Task: estimate the r²SCAN (VASP, mesh ang: 32) result for a Σ27(115) grain boundary in Co with substitutional C at the tight site.
Answer: grain boundary segregation energy per defect -0.82 eV

Q: What does r²SCAN give for the C-segregated Σ5(310) boundary in Cu (interstitial position 3)?
A: The grain boundary segregation energy per defect is -0.876 eV, the specific grain-boundary energy is 0.274 J m-2, the grain-boundary free volume is 0.516 Å and the resistance-area product is 0.689 fΩ m².

Q: What does r²SCAN (our DFT code, on a learned potential's structure, grain ang: 15, mesh ang: 32, relaxed ang: 10) give for a Σ3(111) grain boundary in Mo with O for its roomy atom, in a 2-fold cell?
A: The grain boundary segregation energy per defect is -0.47 eV and the specific grain-boundary energy is 1.83 J m-2.

Task: estimate the PET-MAD (a learned potential) result for the S-doped Ru (10-12) GB (substitutional, loose site).
Answer: grain boundary segregation energy per defect -0.2 eV, specific grain-boundary energy 0.55 J m-2 and grain-boundary free volume 1.11 Å

Task: estimate the r²SCAN (VASP, on a learned potential's structure, cutoff ev: 450, mesh ang: 45) result for a Σ9(221) boundary in iridium with its spacious atomic site left vacant.
Answer: grain boundary segregation energy per defect -1.32 eV and specific grain-boundary energy 1.46 J m-2

Q: What does PET-MAD (a learned potential) give for the C-doped Ru (10-13) GB (substitutional, loose site)?
A: The grain boundary segregation energy per defect is 1.66 eV, the specific grain-boundary energy is 1.82 J m-2 and the grain-boundary free volume is 0.936 Å.

Q: What does PET-MAD (a learned potential) give for a Σ3(112) grain boundary in W with Si for its tight atom?
A: The grain boundary segregation energy per defect is -0.67 eV, the specific grain-boundary energy is -0.14 J m-2 and the grain-boundary free volume is 1.11 Å.

Task: estimate the r²SCAN (our DFT code, on a learned potential's structure, mesh ang: 32) result for a Σ27(552) tungsten grain boundary (second variant) with fluorine and hydrogen replacing the host atoms at the large-volume and small-volume sites respectively.
Answer: grain boundary segregation energy per defect -0.71 eV

Q: What does r²SCAN (our DFT code, on a learned potential's structure, coarse mesh) give for a Σ3(112) grain boundary in W with C in hole 1, in a 2-fold cell?
A: The grain boundary segregation energy per defect is -1.80 eV.

Task: estimate the r²SCAN result for a Σ5(210) grain boundary in Ir with Si in hole 1.
Answer: grain boundary segregation energy per defect -1.42 eV, specific grain-boundary energy 0.25 J m-2, grain-boundary free volume 0.903 Å and resistance-area product 0.636 fΩ m²

Task: estimate the PET-MAD (a learned potential) result for the S-segregated Σ5(210) boundary in Rh (interstitial position 1).
Answer: grain boundary segregation energy per defect -2.04 eV, specific grain-boundary energy -0.65 J m-2 and grain-boundary free volume 0.829 Å

Q: What does r²SCAN (our DFT code, on a learned potential's structure, mesh ang: 45) give for a (10-13) grain boundary in Ru with a vacancy at the expanded site?
A: The grain boundary segregation energy per defect is -0.239 eV and the specific grain-boundary energy is 2.697 J m-2.

Q: What does LDA (VASP, mesh ang: 32) give for a Σ11(113) grain boundary in Co with substitutional P at the loose site?
A: The grain boundary segregation energy per defect is 0.0200 eV.

Q: What does r²SCAN give for a (11-23) grain boundary in Ru with its roomy atom taken out and O for its tight atom?
A: The grain boundary segregation energy per defect is -1.26 eV, the specific grain-boundary energy is 2.03 J m-2 and the grain-boundary free volume is 0.781 Å.

Task: estimate the r²SCAN (our DFT code, on a learned potential's structure, mesh ang: 32) result for a Σ27(115) grain boundary in Cu with S for its roomy atom, in a 2-fold cell.
Answer: grain boundary segregation energy per defect -0.63 eV and specific grain-boundary energy 0.49 J m-2

Task: estimate the r²SCAN (VASP, on a learned potential's structure, cutoff ev: 450, mesh ang: 32) result for a Σ11(113) grain boundary in copper, modeled in a 2-fold cell with oxygen replacing the host atom at the small-volume site.
Answer: grain boundary segregation energy per defect -0.0500 eV and specific grain-boundary energy 0.33 J m-2

Q: What does r²SCAN give for a Σ5(310) grain boundary in Mo with a vacancy at the tight site in a 3-fold supercell?
A: The grain boundary segregation energy per defect is -0.542 eV, the specific grain-boundary energy is 2.68 J m-2, the grain-boundary free volume is 0.449 Å and the resistance-area product is 0.869 fΩ m².

Task: estimate the r²SCAN result for a Σ17(223) grain boundary in Ir with C in hole 3 and N for its roomy atom and P for its tight atom.
Answer: grain boundary segregation energy per defect -1.21 eV and grain-boundary free volume 1.14 Å

Q: What does r²SCAN give for the N-segregated Σ11(113) GB of Co (2× cell, interstitial position 1)?
A: The grain boundary segregation energy per defect is -0.66 eV, the specific grain-boundary energy is 0.0400 J m-2, the grain-boundary free volume is 0.222 Å and the resistance-area product is 0.667 fΩ m².

Q: What does r²SCAN give for Mo Σ11(113) GB + C_i (site 1) + Mo vacancy (loose site)?
A: The grain boundary segregation energy per defect is -1.41 eV and the grain-boundary free volume is 0.813 Å.

Task: estimate the r²SCAN result for a Σ11(113) grain boundary in Ir with N in hole 1, in a 2-fold cell.
Answer: grain boundary segregation energy per defect 0.48 eV, specific grain-boundary energy 0.91 J m-2, grain-boundary free volume 0.341 Å and resistance-area product 0.352 fΩ m²

Q: What does r²SCAN (our DFT code, on a learned potential's structure, mesh ang: 32) give for the W Σ19(116) GB with S substituting for W at the open site?
A: The grain boundary segregation energy per defect is -2.87 eV.

Task: estimate the r²SCAN result for a Σ9(114) grain boundary in W with P in hole 1 and C in hole 3.
Answer: grain boundary segregation energy per defect -2.32 eV, specific grain-boundary energy -0.87 J m-2 and grain-boundary free volume 0.824 Å

Task: estimate the r²SCAN result for a Σ17(410) grain boundary in Mo with O at interstitial site 1 and S at the tight substitutional site.
Answer: grain boundary segregation energy per defect -2.14 eV, specific grain-boundary energy 0.49 J m-2, grain-boundary free volume 0.757 Å and resistance-area product 1.042 fΩ m²